Computed values

cubic Li2PtSb (space group F-43m), neutral Sb vacancy (V_Sb), 32-atom cell by optB88-vdW -> near-Fermi-level density of states (DOS, window half-width ≈ 0.4 eV) 0.314 states/eV per atom